{"compound": "monoclinic HfO2", "space_group": "P21/c", "system": "Sn on Hf's site next to interstitial N, charge 0, spin 1/2, about C1 symmetry, nucleus: O with 4 Hf at 2.13 to 2.28 Å, 3.59 Å from the atom with the most spin", "method": "r²SCAN on HSE06 geometries", "remark": "in a test radical the isotropic part was over 25% off the all-electron value", "isotropic ¹⁷O hyperfine coupling a [MHz]": -5.04, "axial ¹⁷O hyperfine coupling b (A∥ = a + 2b) [MHz]": -1.62}
{"compound": "beta-gallium sesquioxide", "space_group": "C2/m, #12", "system": "iron–magnesium complex (Fe_Ga–Mg_Ga), charge 0, spin 2, on the Ga site with 6 O at a mean 2.00 Å and the Ga site with 6 O at a mean 2.00 Å, about C1 symmetry", "method": "PBEsol on HSE06 geometries", "net spin on all the Fe atoms [electrons]": 3.19, "net spin on all the Ga atoms [electrons]": 0.06, "net spin on all the Mg atoms [electrons]": 0.01, "net spin on all the O atoms [electrons]": 0.74}
{"compound": "α-quartz SiO₂(0001) with 9.7 geminal silanols per nm² and an OH-for-Cl exchange density of 6.3 nm⁻²", "system": "one impact of a neutral 50 eV Ar atom, incident at 90° to the surface plane, undeflected path 1.52 Å from Cl and 1.33 Å from O, respectively 0.7 Å above and 2.2 Å below the highest host atom, depth positive below that atom, target temperature 0 K", "method": "r²SCAN molecular dynamics", "remark": "the total energy wasn't well conserved; one trajectory, not a mean", "gain in potential energy (at 27 fs) [eV]": 6.95, "gain in potential energy (at 31.9 fs) [eV]": 6.33, "gain in potential energy (at 41.8 fs) [eV]": 12.53, "gain in potential energy (at 49.9 fs) [eV]": 11.98, "gain in potential energy (at 104.9 fs) [eV]": 27.79, "gain in potential energy (at 278.9 fs) [eV]": 17.74}
{"compound": "theta-aluminum(III) oxide", "system": "fluorine–fluorine complex (F_O–F_O), charge -1, spin 1/2, on the O site with 3 Al at a mean 1.83 Å and the O site with 3 Al at a mean 1.79 Å, about C1 symmetry, nucleus: O with 3 Al at 1.75 to 1.90 Å, 3.06 Å from the atom with the most spin", "method": "DFT-HSE06", "isotropic ¹⁷O hyperfine coupling a [MHz]": -40.6, "axial ¹⁷O hyperfine coupling b (A∥ = a + 2b) [MHz]": -4.83, "quadrupole coupling eQVzz/h of ¹⁷O [MHz]": 2.72, "field-gradient asymmetry η": 0.37, "net spin on the atom (in its Voronoi cell) [electrons]": 0.039, "net s spin on the atom (in its PAW sphere) [electrons]": 0.004}
{"compound": "single palladium solute atom on a substitutional site 1.8 Å below the (100) surface of rhodium", "method": "rev-vdW-DF2", "height of Pd above the clean surface's top atoms [Å]": -1.84, "displacement of Pd from the lattice site [Å]": 0.01, "distance from Pd to the nearest Rh [Å]": 2.67, "Bader charge of Pd [e]": -0.04, "largest displacement of a host atom [Å]": 0.02}
{"compound": "La₂Si₂O₇ glass", "system": "reaction La-O + H2 → La-H + H-O of one molecule with one La-O bond, for cleavage of one 2.36 Å bond chosen for its low transition- and final-state energies, with attack on La bound to 7 O and the leaving O bridging 3 La at 109° and 110° to the cleaved bond", "method": "PBE0-D3(BJ) on r²SCAN+rVV10 geometries", "remark": "a learned potential made the glass; the attacked bond doesn't fully break", "calculated gap of the cell at Γ (at the transition state) [eV]": 6.31, "calculated gap of the cell at Γ (in the product) [eV]": 5.88}
{"compound": "N₂ on the DMBD-covered Ru(0001) surface (1.3 DMBD nm⁻²)", "system": "1.59 nm² cell, dmbd: 2,3-dimethylbutadiene", "method": "rev-vdW-DF2", "remark": "this method missed its lab check on clean surfaces; the clean surface's cell may differ in width", "change in adsorption energy from the clean surface (positive if weaker) [eV]": -0.08}